DFT results

ScInTe₃ (space group Cmc2₁, No. 36) / r2SCAN+rVV10 / shear elastic modulus: 14 GPa / Young modulus: 36 GPa
cobalt sulfoantimonide (CoSbS) (space group P2₁3, No. 198), Ag in an interstitial position / the study of a defect (r2SCAN, against HSE06's band edges) / defect formation energy at mid-gap under the most favorable growth conditions: 4.72 eV / energy to form the interstitial from its elemental reservoir at a mid-gap Fermi level: 4.72 eV